DFT results

crystal, case, method, remark, result
isolated neutral Ge–Au atom pair, "lowest electronic state found, relative to the separated-atom limit", scalar-relativistic LDA, not checked against measurements, pair interaction energy at an interatomic distance of 0.35 Å 8697.1 eV; pair interaction energy at an interatomic distance of 0.4 Å 5960.9 eV; pair interaction energy at an interatomic distance of 0.45 Å 4209.0 eV; pair interaction energy at an interatomic distance of 0.5 Å 3012.0 eV; pair interaction energy at an interatomic distance of 0.6 Å 1577.2 eV; pair interaction energy at an interatomic distance of 0.7 Å 881.1 eV
amorphous phase of In-Ga-Zn-O with 2:2:1 cation stoichiometry, "In atom (bonded to 5 O and 1 H; to 6 O without the defect; 1.93 Å from the defect) at interstitial H (charge -1; as H on metal; nearest metals Zn at 1.6 Å, In at 1.9 Å, In at 3.0 Å, Zn at 3.3 Å and Zn at 3.3 Å)", LAK on r2SCAN geometries, "such values missed their lab check, which had only other elements; a learned potential made the glass; usually not the lowest form at this charge; includes a lasting rearrangement of the glass", C_Q (e²qQ/h) of ¹¹⁵In -134 MHz
isolated neutral Si–Co atom pair, "lowest electronic state found, relative to the separated-atom limit", scalar-relativistic MP2, not checked against measurements, pair interaction energy at an interatomic distance of 0.5 Å 750.8 eV; pair interaction energy at an interatomic distance of 0.6 Å 433.2 eV; pair interaction energy at an interatomic distance of 0.7 Å 258.6 eV; pair interaction energy at an interatomic distance of 0.8 Å 150.3 eV; pair interaction energy at an interatomic distance of 0.9 Å 87.33 eV; pair interaction energy at an interatomic distance of 1 Å 49.41 eV
isolated neutral Nb–Lu atom pair, for the lowest-energy unrestricted determinant found, scalar-relativistic MP2, unlike r2SCAN's, twice the total spin projection (2S_z) at 1.4 Å 2; twice the total spin projection (2S_z) at 1.5 Å 2; twice the total spin projection (2S_z) at 1.6 Å 2